{"compound": "CsTlTe", "space_group": "P3m1", "method": "PET-MAD-S 1.6 (machine-learned potential)", "arithmetic mean of the Voigt and Reuss shear moduli [GPa]": 6.20, "aggregate Young's modulus Y (VRH) [GPa]": 16.17, "elastic stiffness coefficient c11 [GPa]": 22.87, "elastic stiffness coefficient c12 [GPa]": 7.90, "elastic stiffness coefficient c13 [GPa]": 11.79, "elastic stiffness coefficient c33 [GPa]": 15.81}
{"compound": "PtZn3", "space_group": "Pm-3m", "system": "neutral oxygen interstitial, calculated in a cell of 32 atoms", "method": "MGGAC", "remark": "doubtful", "N(E) within ~0.4 eV of E_F [states/eV per atom]": 0.235}